ordered Sn₀.₅Ge₀.₅ (space group Imm2) (+1% biaxial strain in the (010) plane) was studied in PBE, where its strain energy E_s equals 1.507 meV atom⁻¹ and its average in-plane stress (tensile positive) equals 0.772 GPa.

Within PBE, ScAgSe₂ (space group P4/mmm) is found to have a volume per atom of 21.5 Å³ per atom.

Ti₂AgLaO₆ (space group P4/mmm) was studied in MACE-MPA-0 (machine-learned potential), where its C44 equals 72.00 GPa, its ν_VRH equals 0.313, its longitudinal sound speed in the polycrystalline material equals 7.087 km s⁻¹, its polycrystalline transverse sound velocity equals 3.695 km s⁻¹ and its Θ_D (elastic) equals 536.7 K.

CsRbGeBr3I3 (space group C2) (on the lattice of CsRbSnBr3I3) was studied in rSCAN, where its conduction-band effective mass equals 0.42 m₀.

PdNa₂C₂ (space group P3̄m1) (+2% biaxial strain in the (0001) plane, other dimensions held) was studied in GLLB-SC, where its conduction-band effective mass equals 0.31 m₀.

Within WC, TiZr₃Hf₂N₆ (space group P3m1) is found to have a DOS within ~0.4 eV of E_F of 0.335 states/eV per atom.

Within PET-MAD-S 1.6+D3(BJ) (machine-learned potential), BAl₂NP₂ (space group P3m1) is found to have a C44 of 58.65 GPa, a ν_VRH of 0.247, a H_V (empirical estimate) of 11.12 GPa, a longitudinal sound speed in the polycrystalline material of 8.844 km s⁻¹, a polycrystalline transverse sound velocity of 5.125 km s⁻¹ and a Θ_D (elastic) of 704.4 K.

InBiSe₂Te (space group R3m) was studied in PBE+D3(BJ), where its theoretical E_gap equals 0.32 eV.

Within LDA, cubic PZO (remark: doubtful) is found to have a hole eff. mass (directional harmonic avg.) of 0.443 m₀.

Within GW (G0W0@PBE), MgS (space group F-43m) is found to have a theoretical minimum direct band gap of 5.141 eV.

Within PBEsol, α-PbF2 (space group Pnma) is found to have a theoretical E_gap of 4.21 eV. In the lab, PbF2 (cubic, Fm-3m) shows a band gap of 5.0 eV.

Within r²SCAN, CoNbSi (space group P6̄2m) is found to have a DOS within ~0.2 eV of E_F of 0.753 states/eV per atom.